[transition-state theory on r2SCAN+rVV10] a-SiO2 (4.1 OH/nm²), reaction AlHMe2 → AlC2H6* + H* (AlHMe2 = hydridodimethylaluminium) at a full inhibitor layer of (dimethylamino)trimethylsilane (bound by SiMe3(NMe2) + H* → SiC3H9* + C2H7N; 2.8 per nm²), 1.45 nm² slab cell, gas phase at 10 Pa (remark: not checked against measurements; one patch of a glass that a learned potential made; the slab has a lower form; with estimated vibrations): Arrhenius activation energy for reaction from the adsorbed state (250 °C) = 0.81 eV, log10 of the prefactor of the reaction from the adsorbed state in s⁻¹ at 250 °C = 12.9, log10 of the surface reaction rate constant relative to the adsorbed state, k in s⁻¹, T = 250 °C = 5.1, lg(k_rev/s⁻¹), T = 250 °C = -9.4, log10 of the probability of reaction per gas-surface collision at 250 °C = -7.1